DFT results

compound; symmetry; theory; largest local moment [μB]; spontaneous magnetization [T]; min(E_non-FM) − EFM [meV per magnetic atom]
NaTl2FeO6; P21/c; r2SCAN+U; 2.68; 0.00; -6